DFT results

Compound & Space group & Case & Method & Remark & Result \\
\hline
F_O in amorphous In-Ga-Zn-O (In:Ga:Zn = 4:1:1) & - & at an O site with original In–O bond lengths of 2.08, 2.12 and 2.13 Å & HSE06 (relaxed in HSE06) & a learned potential made the glass; not checked against measurements; one site in one model; includes a lasting rearrangement of the glass & Fermi level, counted upwards from the conduction band minimum, at which the ion takes two electrons and parts into a neutral O vacancy and a distant ion (charge +1) 0.77 eV \\
gaseous Nb(iPr)Cl4⁺ & - & doublet, cation of: tetrachloro(isopropyl)niobium & ωB97X-D3(BJ) & - & r(Nb-C) (center to ligand) 2.792 Å; r(Nb-Cl) (center to ligand) 2.214 Å; C-Nb-Cl bond angle (min.) 78 °; largest angle subtended at Nb by C and Cl 177 °; smallest Cl–Nb–Cl bond angle 99 °; max. bond angle Cl-Nb-Cl 118 ° \\
an antiparallel bilayer of GaSe-type AlSe on GaSe with its upper layer shifted 5/12 of the cell's long diagonal from AbbA AccA stacking & - & sites lettered from the bottom, anions in capitals, strained to a common lattice, AbbA BaaB is at 1/3 & r²SCAN+rVV10 & not checked against measurements & energy relative to AbbA BaaB stacking 7.21 meV per unit cell; d_int (distance between the layers' facing atomic planes) 3.408 Å; potential step (top vacuum minus bottom vacuum) 27.6 mV \\
amorphous GaZnO_x (Ga/Zn = 5/1) & - & O atom (bonded to 2 Ga and 1 Zn; 3.05 Å from the defect) at interstitial H (charge -1; as a hydroxyl; nearest metals Ga at 2.3 Å, Zn at 2.4 Å, Ga at 2.6 Å, Ga at 3.1 Å and Zn at 3.2 Å) & HSE06 on r²SCAN geometries & such values missed their lab check; a learned potential made the glass; metals trap two of the electrons & ¹⁷O quadrupole coupling constant (C_Q) 4.80 MHz \\
amorphous InGaO_x (In/Ga = 1/1) & - & O atom (neighbours Ga at 1.83 Å (which has 4 O), Ga at 1.86 Å (5 O), Ga at 2.05 Å (5 O); H at 2.28 Å; 2.28 Å from the defect) at interstitial H (charge -1; as H on metal; nearest metals Ga at 1.5 Å, Ga at 1.7 Å, Ga at 2.9 Å, In at 3.0 Å and In at 3.3 Å) & LAK on r²SCAN geometries & such values missed their lab check; a learned potential made the glass; usually not the lowest form at this charge & ¹⁷O quadrupole coupling constant (C_Q) 5.54 MHz; quadrupolar asymmetry 0.51 \\
phosphorus-doped ZnSe (F-43m) with a dopant concentration of 3.4×10²⁰ atoms/cm³ (1.56% of the selenium replaced) & - & neutral dopants in a periodic supercell, undoped r2SCAN lattice parameters, without SOC & r2SCAN & not checked against measurements & shift of the lowest VBM sublevel (doped − undoped) -0.238 eV; spectral weight of the lowest VBM-derived level 16 %; ΔE on doping of the 2nd-lowest split VBM level 0.093 eV; spectral weight (SW) of the second lowest of the levels split from the top of the valence band 83 % \\
α-bismuth selenide & - & Pb substitutional on Bi, growth conditions chosen to minimise the dopant's formation energy, chemical potentials of -1.33 eV (Pb) and -1.09 eV (Bi) referenced to the elements & r²SCAN+rVV10 with HSE06 band edges & not checked against measurements & formation energy E_f of the defect with charge +1 for a Fermi level at the top of the valence band 0.81 eV; formation energy E_f of the defect with charge -1 for a Fermi level at the top of the valence band 0.61 eV; formation energy with the Fermi level at midgap 0.21 eV \\
OH-terminated α-cristobalite SiO2(101) bearing 4.9 single Si–OH groups per square nanometer & - & Br atom (bonded to Ga; accepting an H bond from O; one of 3 alike) of intact adsorbed GaBr3, adsorbed at a surface density of 0.61 × 10¹⁴ per cm² & PBEsol ΔSCF on r²SCAN+rVV10 geometries & its lab check passed, but had no case like this & Br 3d5/2 core-level binding energy (CLBE, from the surface's pre-adsorption vacuum level, aligned to one measured peak) 75.20 eV \\
amorphous In-Ga-Zn oxide (In:Ga:Zn = 3:1:1) & - & Ga atom (bonded to 5 O at 1.87 to 2.08 Å), defect-free, quenched sample 8 & HSE06 on r²SCAN geometries & such values missed their lab check; a learned potential made the glass & ⁷¹Ga quadrupole coupling C_Q (eQV_zz/h) 11.6 MHz \\
silicon (Si) & - & substitutional Bi atom neighboring interstitial Si, charge 0, spin 1/2, about Cs symmetry, nucleus: Si with 4 Si at 2.33 to 2.37 Å, 5.27 Å from the atom with the most spin, mean of 2 alike & PBEsol on HSE06 geometries & the isotropic part lacks core polarization & isotropic part of the ²⁹Si hyperfine tensor -22.7 MHz; ²⁹Si anisotropic HFCC A_aniso (A∥ = A_iso + 2A_aniso) -1.20 MHz \\
TiN(100) slab, bare before N was replaced by 2 O at 8.4 per nm² & - & recoil ejection of TiO from the surface, TiO kicked as a unit along the outward surface normal, shared ligands included, bound by 3 Ti-O and 1 O-Ti bonds, Ti 0.61 Å below the topmost atom, 0.71 nm² supercell, T = 0 K, one 13.89 eV recoil trajectory & r²SCAN molecular dynamics & - & pull-back force on TiO at 8.35 fs 4.96 eV/Å; pull-back force on TiO at 17.56 fs 3.89 eV/Å; pull-back force on TiO at 27.3 fs 4.46 eV/Å; pull-back force on TiO at 37.92 fs 4.50 eV/Å; pull-back force on TiO at 52.74 fs 3.90 eV/Å; pull-back force on TiO at 68.64 fs 2.51 eV/Å \\
periodic bulk crystal of ZnF2 & P42/mnm & etch reaction ZnF2(s) + THF(g) → ZnF2(THF)(g) & rev-vdW-DF2//r²SCAN+rVV10 & only r2SCAN+rVV10 has a lab check's verdict & total reaction energy per atom removed 1.44 eV \\
Ge(001)-(2×1), bare except at the reaction site & - & reaction AsH2* → AsH* + H* (decomposition of an adsorbed fragment; the group's H moves to a surface Ge atom that is bonded to its site, and its As atom bonds to a surface Ge atom that is bonded to its site) at neighbouring atoms of two dimers in one row (Ge-AsH2 and Ge-H), lateral cell area of 2.56 nm² & transition-state theory on rev-vdW-DF2//r²SCAN+rVV10 & r2SCAN+rVV10 missed its lab check on barriers & common logarithm of the reaction rate constant over the barrier (s⁻¹) at T = 300 °C 8.4; common logarithm of the reaction rate constant over the barrier (s⁻¹) at T = 400 °C 9.0; common logarithm of the reaction rate constant over the barrier (s⁻¹) at T = 500 °C 9.4 \\
additional C atom in a-W2C & - & in one cell, at the highest saddle of the easiest endless path, with nearby atoms C 1.90, C 1.91, W 2.04, W 2.07, W 2.16, W 2.21, W 2.48 Å away, without zero-point energy & RPBE on rescaled r²SCAN geometries & not checked against measurements; exchange with the host's own atoms wasn't searched, and may be easier; for H in metallic glasses such barriers are mostly above the measured ones; a learned potential made the glass & Q_perm per atom, from diamond 2.05 eV; Ea for diffusion 2.40 eV \\
Mo(C6H6)2 adspecies on the Si termination of tetragonal MoSi2(112) & - & - & optB88-vdW//rev-vdW-DF2 & the same calculation in rev-vdW-DF2 missed its lab check on binding energies & free energy of adsorption with harmonic vibrational contributions at 200 °C and 10 Pa 0.19 eV \\
NbC & Fm-3m & Pt migration by the vacancy mechanism, on C's site, paired with a vacancy of C & r2SCAN & not checked against measurements; activation energies built on it missed their lab check & migration barrier in all three dimensions 3.15 eV; energy of the highest solute–vacancy exchange transition state above the lowest-energy solute–vacancy pair 2.51 eV \\